Computed values

Formula	Space group	Case	Method	Remark	Result
CsAlTe$_3$ (cesium aluminum telluride)	No. 14	barium-for-cesium substitution (BaCs), 1 in every 8 substituted	HSE06	-	mean distance from the doped site to its 9 nearest neighbours 3.761 Å; change in volume per atom 1.281 %
La$_5$In$_3$O (lanthanum indium oxide)	No. 69	iron-for-indium substitution (FeIn) (9-fold site), 1 in every 12 substituted	r2SCAN	doubtful: the result may have an error that comes from the set-up or the analysis	mean distance from the doped site to its 9 nearest neighbours 3.149 Å